DFT results

Cu2GeS3 (Imm2)
functional: GAM
electronic DOS in a window of about ±0.4 eV centered on the Fermi energy: 0.103 states/eV per atom